First-principles data

[derived from r2SCAN and from the RPA on the volume (on PBEsol's orbitals)] ordered Cs₀.₅Rb₀.₅At in R3̄m: decrease in size with the random phase approximation = 4.2 %
[derived from r2SCAN and from the RPA on the volume (on PBEsol's orbitals)] RbICl2 in R-3m: decrease in size with the random phase approximation = 3.6 %